## PVO4(100) (space group I-4), 5.2 Å thick film
WC results
largest single-site spin moment (m_max): 1.908 μB

## AlTaO4 (space group Pbcn), W substituting for Ta, 1 in 8
DFT (r2SCAN) results
remark: doubtful
largest single-site spin moment (m_max): 0.423 μB

## Zn2Ni2TiSiO8 (space group Imm2)
PBE+U results
largest single-site spin moment (m_max): 1.792 μB

## manganese platinum antimonide MnPtSb (space group F-43m), (110) surface plane, 6.6 Å thick film
DFT (r2SCAN) results
largest single-site spin moment (m_max): 4.202 μB

## cubic K2CrF6 (space group Fm-3m)
DFT (PBE) results
largest single-site spin moment (m_max): 1.991 μB

## Na3Cl2I (space group P-3m1), S substituting for I, biaxially strained by +2.4% in the ordered crystal's own (0001) plane, 1 out of 4
PW91 results
largest single-site spin moment (m_max): 0.722 μB

## Al6C3N2 (space group R-3m), neutral C vacancy (4-fold site), calculated in a cell of 33 atoms
DFT (LDA) results
largest single-site spin moment (m_max): 0.000 μB

## magnesium zinc aluminum oxide MgZnAl4O8 (space group F-43m), N substituting for O (next to 3 Al and 1 Mg), dopant: N, 12.5%
DFT (PBEsol) results
remark: doubtful
largest single-site spin moment (m_max): 0.469 μB